First-principles data

ScInGaAlSe6 [R3] was studied in MS1, where its theoretical band gap equals 1.41 eV.
Within GGA-PBEsol, Ta2SnO6 [C2/c] (-4.5% biaxial strain in the (010) plane) is found to have a theoretical band gap of 1.87 eV.
SnHgS₂ [Amm2, no. 38] (in the unit cell of PbSnS₂) was studied in rVV10, where its density of states within about 0.2 eV of the Fermi level equals 0.403 states/eV per atom and its mean Fermi velocity equals 3.750 10⁵ m/s.
MnFeZn4 [Immm] (+3.38% shear strain between [100] and [001]) was studied in HISS, where its net moment equals 1.07 μB/atom.
ordered In₀.₄Al₀.₆P [R3m, no. 160] was studied in PET-OMat-S (machine-learned potential), where its volume equals 23.0 Å³/atom.
Within GGA-PBEsol, Ni₆Mn [C2/m, no. 12] is found to have a volume of 10.6 Å³/atom.
Within r²SCAN, CdHgMg₂Te₄ [P3m1, no. 156] is found to have a median energy of the optical transitions of 4.660 eV.
Within LDA, GeSi5 [P-3m1] (+2% uniaxial strain along [0001], other dimensions held) is found to have a theoretical band gap of 0.23 eV.
Within GGA-PBEsol, NiIrSi [P4/nmm, no. 129] (P = 1.5 GPa) is found to have a volume of 12.1 Å³/atom.
Within MACE-MPA-0 (machine-learned potential), Mo₃Ta₄ [C2/m, no. 12] (+0.5% equibiaxial strain in (001)) is found to have a volume of 17.1 Å³/atom.
Ca2Fe2Ge2N [C2/m] was studied in MACE-MPA-0 (machine-learned potential) (remark: without LO-TO splitting), where its top optical phonon equals 725 cm-1.
SnCuAg₂S₄ [I4̄2m, no. 121] was studied in r2SCAN+D3(BJ), where its theoretical band gap equals 0.00 eV.
MgZrPdZn [F-43m] was studied in GGA-PBEsol, where its lowest optical phonon at the zone centre (negative if imaginary) equals 109.0 cm⁻¹.
Within HSE, TiTa4Mn5 [P4/mmm] (remark: without LO-TO splitting) is found to have a top optical phonon of 368 cm-1.
Fe₇Hf₂ [C2/m, no. 12] was studied in PET-OMat-S (machine-learned potential), where its energy of formation equals -0.19 eV/atom.
Within HSE, GaAg₂CoSc₄ [R3̄m, no. 166] (in the unit cell of Sc₄CoCu₂Ga) is found to have a theoretical band gap of 0.00 eV.
GdO₂ [Fm3̄m, no. 225] was studied in GGA-PBEsol, where its theoretical band gap equals 0.00 eV.
Within GGA-PBEsol, LaLuS3 [Pnma] is found to have a hole mass (harmonic mean over directions) of 0.466 m_e.
Within r²SCAN, dimanganese nitride (Mn₂N) [Pnnm, no. 58] is found to have a lattice constant a of 4.382 Å, a lattice constant b of 4.923 Å, a lattice constant c of 2.786 Å, a density of 6.845 g/cm³, a mean distance to the nearest neighbour of 1.956 Å and a shortest distance from N to its first shell of neighbours of 1.956 Å. Experiment gives Mn2N (phase not stated) a density of 6.572 g/cm³ (X-ray density).
Within r2SCAN-L, Ta4SnC2As [P-6m2] (+2.4% biaxial strain in the (0001) plane, other dimensions held) is found to have a density of states within about 0.2 eV of the Fermi level of 0.373 states/eV per atom.
FeCaOTe [P2₁/m, no. 11] (-2% equibiaxial strain in (001)) was studied in PBEsol+DMFT, where its largest lasting moment of a d shell in the paramagnet equals 3.759 μB and its largest instantaneous moment of a d shell equals 3.795 μB.
vanadium(II) selenide (VSe) [Cmcm, no. 63] was studied in PBEsol+SOC, where its net moment equals 0.00 μB/atom.
Au₃NiCa₄ [Pmm2, no. 25] was studied in PET-OMat-S (machine-learned potential), where its volume equals 24.9 Å³/atom.
V6Cr5Zn [Immm] was studied in GGA-PBEsol, where its density of states within about 0.4 eV of the Fermi level equals 0.923 states/eV per atom, its shear modulus (Hill average) equals 65.08 GPa, its Young's modulus (Hill average) equals 177.9 GPa, its Poisson's ratio (Hill average) equals 0.367, its longitudinal speed of sound in a polycrystal equals 6.558 km/s and its transverse speed of sound in a polycrystal equals 3.006 km/s.